DFT results

Calculations on the Fe interstitial (Feᵢ) in 4H-SiC (4H polytype, charge +1, spin 3/2, about C3v symmetry, nucleus: C with 4 Si at 1.89 to 1.94 Å and 1 Fe at 2.36 Å, 2.36 Å from the atom with the most spin, mean of 3 alike) with r2SCAN on HSE06 geometries yield a N↑ − N↓ in the atom's Voronoi cell of 0.041 electrons.

With PBEsol on HSE06 geometries, we obtain for the P–B complex (PSi–BSi) in alpha-quartz SiO₂ (space group P3₂21) (charge -1, spin 1/2, about C1 symmetry, nucleus: Si with 4 O at 1.60 to 1.63 Å, 3.13 Å from the atom with the most spin) (remark: this charge is never the stable one) a N↑ − N↓ in the atom's Voronoi cell of 0.011 electrons.

Calculations on a Zn-vacancy complex (VSi–ZnSi) in Si (charge -1, spin 1/2, about Cs symmetry, nucleus: Si with 4 Si at 2.36 to 2.38 Å, 4.01 Å from the atom with the most spin) with HSE06 hybrid DFT yield a N↑ − N↓ in the atom's Voronoi cell of 0.015 electrons, a s-projected spin magnetization within the atom's PAW sphere of 0.001 electrons and a p-orbital spin population in the atom's PAW sphere of 0.006 electrons.

With DD-PBE0 on HSE06 geometries, we obtain for a N vacancy defect (VN) in sinoite (Si₂N₂O) (charge 0, spin 1/2, about C1 symmetry, nucleus: Si with 1 O at 1.63 Å and 2 N at 1.72 to 1.75 Å, 3.22 Å from the atom with the most spin) (remark: a lower, rearranged state exists; the state is in doubt) a N↑ − N↓ in the atom's Voronoi cell of 0.173 electrons.